Task: estimate the HSE result for a neutral vacancy on the aluminum sublattice (4-fold site) in ZnAl₅S₈ (I4̄m2) (28-atom cell).
Answer: mean density of states in a window of roughly ±0.4 eV centred on E_F 0.158 states/eV per atom

Q: What does AM05 give for germanium-site silicon in YGeS (I4/mmm) (1 in 10)?
A: The mean density of states in a window of roughly ±0.4 eV centred on E_F is 0.371 states/eV per atom.

Q: What does MGGAC give for nitrogen-site silicon (site 2 of 4) in AlB₂N₂P (P3m1) (25% Si)?
A: The mean density of states in a window of roughly ±0.4 eV centred on E_F is 0.104 states/eV per atom.

Task: estimate the GGA-PBEsol result for gallium-site silicon in Hf₆CuGa₂ (P6̄2m) (1 in 6).
Answer: mean density of states in a window of roughly ±0.4 eV centred on E_F 0.930 states/eV per atom

Q: What does GGA-PBEsol give for a neutral vacancy on the oxygen sublattice (site 3 of 4) in Mg₇NiO₈ (P4/mmm) (32-atom cell) (remark: doubtful: the moment doesn't fit the electron count, so bands are partly filled on this k-mesh)?
A: The mean density of states in a window of roughly ±0.4 eV centred on E_F is 0.131 states/eV per atom, the near-E_F spin polarization is -34.59 %, the M_tot per cell is 3.448 Bohr magnetons and the largest local magnetic moment (spin contribution) is 1.274 Bohr magnetons.

Q: What does AM05 give for silver-site cadmium (site 2 of 2) in Ag₂La₄HgSn (Pmmm) (12.5% Cd)?
A: The mean density of states in a window of roughly ±0.4 eV centred on E_F is 0.932 states/eV per atom.

Task: estimate the GGA-PBEsol result for a neutral vacancy on the palladium sublattice in YPd₄Sb₂ (P4₂/mnm) (28-atom cell).
Answer: mean density of states in a window of roughly ±0.4 eV centred on E_F 0.518 states/eV per atom

Task: estimate the r²SCAN result for Zn substituting for Ag (next to 1 Ag and 11 Pt) in Pt13Ag3 (Amm2) (1 in 6).
Answer: mean density of states in a window of roughly ±0.4 eV centred on E_F 1.090 states/eV per atom

Task: estimate the r2SCAN+D3(BJ) result for calcium-site scandium in Ca₂YPt₉ (C2/m) (1 in 6).
Answer: mean density of states in a window of roughly ±0.4 eV centred on E_F 0.610 states/eV per atom

Q: What does HSE give for a neutral vacancy on the magnesium sublattice (site 2 of 2) in Mg₂YSi₂ (P4/mmm) (30-atom cell)?
A: The mean density of states in a window of roughly ±0.4 eV centred on E_F is 0.251 states/eV per atom.

Q: What does r²SCAN give for palladium-site platinum (site 1 of 2) in RhPd₃ (I4/mmm) (1 in 24) (remark: doubtful)?
A: The mean density of states in a window of roughly ±0.4 eV centred on E_F is 1.161 states/eV per atom, the M_tot per cell is 19.8 Bohr magnetons and the largest local magnetic moment (spin contribution) is 1.325 Bohr magnetons.

Task: estimate the r²SCAN result for carbon-site silicon (6-fold site) in UCrC₂ (Pnma) (1 in 16).
Answer: mean density of states in a window of roughly ±0.4 eV centred on E_F 0.962 states/eV per atom

Task: estimate the N12 result for 1T-titanium diselenide (P3̄m1).
Answer: mean density of states in a window of roughly ±0.4 eV centred on E_F 0.381 states/eV per atom

Task: estimate the r²SCAN result for rhodium-site silver (site 4 of 5) in Rh₁₀GeAs₄ (C2/m) (1 in 30).
Answer: mean density of states in a window of roughly ±0.4 eV centred on E_F 0.391 states/eV per atom

Task: estimate the r²SCAN result for Hf3Ir2PdZnIn2 (Amm2).
Answer: mean density of states in a window of roughly ±0.4 eV centred on E_F 0.449 states/eV per atom

Q: What does HSE give for F substituting for C in Sc3CP (Cmcm) (1 in 6) (remark: doubtful: the average over energy may be far from the value at the Fermi level itself, and can even change the other way)?
A: The mean density of states in a window of roughly ±0.4 eV centred on E_F is 0.491 states/eV per atom.